Simulation summary

* TiV2Ru [F-43m, no. 216], neutral Vac_Ti defect, simulation box of 32 atoms: HSEsol near-Fermi-level density of states (DOS, window half-width ≈ 0.4 eV) 0.897 states/eV per atom
* V3Si4Ge2 [C2, no. 5]: PET-MAD-S 1.6 (machine-learned potential) polycrystalline transverse sound velocity 4.845 km s⁻¹, elastic-constant Debye temperature T_D 675.1 K
* NaBaSrO6At [F-43m]: PET-MAD-S 1.6+D3(BJ) (machine-learned potential) Voigt–Reuss–Hill shear modulus 59.40 GPa, VRH-averaged elastic modulus E 145.8 GPa, highest Gamma-point phonon wavenumber of the calculated cell 704.3 cm^-1, Poisson's ratio (Hill) 0.227, speed of sound (longitudinal, polycrystalline) 5.167 km s⁻¹, polycrystalline transverse sound velocity 3.070 km s⁻¹
* TiAgAl2 [I-4m2]: PBEsol near-Fermi-level density of states (DOS, window half-width ≈ 0.2 eV) 0.773 states/eV per atom, Fermi velocity averaged over the Fermi surface 3.740 10⁵ m/s, Voigt–Reuss–Hill shear modulus 53.61 GPa, VRH-averaged elastic modulus E 139.0 GPa, C11 169.5 GPa, C12 95.50 GPa